Calculated properties

Q: What does B3LYP-D4/C-PCM with 12 explicit outer waters give for the aqueous [Y(NH2O)(H2O)6]²⁺ ion (dodecahedral, singlet, ligand bound by 1 O on N and 1 amine N; ligand, in any protonation state: hydroxylamine)?
A: The mean bond length from Y to the ligand's O on N is 2.247 Å, the d_av(Y–N_amine) is 2.412 Å, the average yttrium–water bond length is 2.422 Å, the hydrogen-bond number N_HB (donor: solute, acceptor: outer waters) is 11 and the H-bond count with outer waters (solute as acceptor) is 6.